PBEsol predicts that trigonal WSiC2 (P3m1) has an average DOS within approximately ±0.2 eV of the Fermi level of 0.334 states/eV per atom.
MACE-MPA-0 (machine-learned potential) gives Ti5C2N3 (R-3m) a volume of 9.8 A^3/atom.
PBE predicts that hexagonal HfWAlC (P-6m2) has an average DOS within approximately ±0.2 eV of the Fermi level of 0.529 states/eV per atom.
r2SCAN predicts that hexagonal Ga3N2P (P63mc) (at 6 GPa) has an average DOS within approximately ±0.4 eV of the Fermi level of 0.048 states/eV per atom.